Computed values

N2H4* → NH2NH* + H* on Mo(110) precovered with 7.1 NH/nm², 1.12 nm² cell by harmonic transition-state theory on r²SCAN+rVV10//rev-vdW-DF2 (remark: the same calculation in rev-vdW-DF2 missed its lab check on clean surfaces' barriers; the layer has a lower arrangement that the search missed; the layer rearranges into a higher form than its reference, and a lower one may exist; the search may have missed a lower arrangement of the layer) -> log10 of the forward rate constant in s⁻¹ at 200 °C 8.4, log10 of the forward rate constant in s⁻¹ at 300 °C 9.2, log10 of the forward rate constant in s⁻¹ at 400 °C 9.8
reaction Ru(chd)(CO)3* → Ru(CO)3* + chd* on Ru(0001) precovered with 7.5 NH per nm², 1.59 nm² cell, chd: 1,3-cyclohexadiene by harmonic transition-state theory on RPBE//rev-vdW-DF2 (remark: only an estimate, as no saddle converged; may be too fast, as any rise to the separated fragments isn't counted; the reactant is unbound in this method, so this means little) -> log10 of the forward rate constant in s⁻¹ at 200 °C 4.8, log10 of the forward rate constant in s⁻¹ at 300 °C 6.7, log10 of the forward rate constant in s⁻¹ at 400 °C 8.0